Simulation summary

crystal & space group & system & method & remark & result \\
\hline
NbSeTe & P-6m2 & applied [11-20]–[0001] shear of +2.25% & r2SCAN+rVV10 & - & density of states within about 0.2 eV of the Fermi level 1.015 states/eV per atom \\
iron(II) iodide & - & 2D sheet & GGA-PBE & - & density of states within about 0.2 eV of the Fermi level 1.088 states/eV per atom; spin polarisation near the Fermi level -99.70 %; largest spin moment on one atom 3.400 μB; mean in-plane Young's modulus of the sheet 30.91 N/m \\
LuRu$_{3}$B$_{2}$ & P6/mmm & - & rSCAN & - & density of states within about 0.2 eV of the Fermi level 0.600 states/eV per atom \\
SrSnTi$_{2}$Se$_{6}$ & P4/mmm & at 4.5 GPa & GGA-PBE & doubtful & density of states within about 0.2 eV of the Fermi level 0.343 states/eV per atom \\
LiVNBr & P-6m2 & - & PBE+D3(BJ) & - & density of states within about 0.2 eV of the Fermi level 0.420 states/eV per atom; spin polarisation near the Fermi level -3.88 %; largest spin moment on one atom 0.804 μB \\
TiTaO$_{4}$ & P-4m2 & - & r²SCAN & - & density of states within about 0.2 eV of the Fermi level 0.391 states/eV per atom; spin polarisation near the Fermi level 79.03 %; largest spin moment on one atom 0.615 μB \\
Rb$_{2}$BiPb$_{3}$ & R-3m & - & revPBE & doubtful & density of states within about 0.2 eV of the Fermi level 0.536 states/eV per atom \\
HfZrNbN3 & I4mm & +2% biaxial strain in the (001) plane & GGA-PBEsol & - & density of states within about 0.2 eV of the Fermi level 0.390 states/eV per atom; energy relative to the unstrained cell 18.49 meV/atom; mean in-plane stress, positive in tension 12.97 GPa \\
nickel phosphorus trisulfide & - & 2D sheet, biaxial strain ε$_{∥}$ = +3% & DFT-LDA & doubtful & density of states within about 0.2 eV of the Fermi level 0.633 states/eV per atom; energy relative to the unstrained cell 19.53 meV/atom; mean in-plane stress, positive in tension 3.538 N/m \\
PbSi$_{4}$C$_{3}$Ge$_{2}$ & P3m1 & in the unit cell of SnSi$_{4}$C$_{3}$Ge$_{2}$ & GGA-PBE & - & density of states within about 0.2 eV of the Fermi level 0.198 states/eV per atom \\
Mo & Im-3m & +0.75% biaxial strain in the (001) plane & PW91 & - & density of states within about 0.2 eV of the Fermi level 0.636 states/eV per atom; mean Fermi velocity 7.775 10⁵ m/s \\
Pt2Si & P63/mmc & at 16 GPa & rev-vdW-DF2 & - & density of states within about 0.2 eV of the Fermi level 0.451 states/eV per atom \\
ZnGeN2 & P-6m2 & - & DFT-LDA & - & density of states within about 0.2 eV of the Fermi level 0.394 states/eV per atom; mean Fermi velocity 3.183 10⁵ m/s \\
Be$_{2}$TaVC$_{2}$ & P-6m2 & - & r²SCAN & - & density of states within about 0.2 eV of the Fermi level 0.441 states/eV per atom \\
Mg$_{2}$AuAg & Fm-3m & - & revPBE & - & density of states within about 0.2 eV of the Fermi level 0.277 states/eV per atom; mean Fermi velocity 12.77 10⁵ m/s \\
Bi$_{2}$FeAlO$_{6}$ & P4/mmm & at 12 GPa & LAK & doubtful: the run may have ended in a false, metastable or unconverged electronic or spin state & density of states within about 0.2 eV of the Fermi level 0.256 states/eV per atom; spin polarisation near the Fermi level -52.36 %; largest spin moment on one atom 2.403 μB \\
MoVSe$_{4}$ & P-6m2 & in the unit cell of MoVS$_{4}$ & rev-vdW-DF2 & - & density of states within about 0.2 eV of the Fermi level 0.457 states/eV per atom; spin polarisation near the Fermi level -9.83 %; largest spin moment on one atom 0.416 μB \\
W$_{5}$Mo$_{3}$ & P2 & at 4 GPa & r²SCAN & - & density of states within about 0.2 eV of the Fermi level 0.448 states/eV per atom \\
Li2IrOsO6 & R-3 & -2% biaxial strain in the (0001) plane & GGA-PBE & - & density of states within about 0.2 eV of the Fermi level 0.442 states/eV per atom; energy relative to the unstrained cell 5.986 meV/atom; mean in-plane stress, positive in tension -4.544 GPa \\
Ni$_{3}$AuCu$_{2}$Sn$_{2}$ & Pm & - & revPBE & - & density of states within about 0.2 eV of the Fermi level 0.566 states/eV per atom \\
Bi$_{2}$TlAlO$_{6}$ & P4/mmm & - & LAK & doubtful & density of states within about 0.2 eV of the Fermi level 0.088 states/eV per atom \\
Pd2Cu3 & P4/mmm & +2.25% shear strain between [110] and [001] & DFT-LDA & doubtful & density of states within about 0.2 eV of the Fermi level 0.402 states/eV per atom \\
InGaSbCl & P3m1 & at 3 GPa & LDA+SOC & - & density of states within about 0.2 eV of the Fermi level 0.353 states/eV per atom \\
Cu$_{4}$Zn & P-6m2 & - & vdW-DF-cx & - & density of states within about 0.2 eV of the Fermi level 0.299 states/eV per atom \\